[PET-OMat-S (machine-learned potential)] Tl2BiSbSe4 in C2/m, (010) surface, 10.5 Å film: specific surface energy = 0.36 J/m2
[PBEsol] Ga2Te5(100) surface in I4/m, 11.8 Å film: ionization energy = 5.34 eV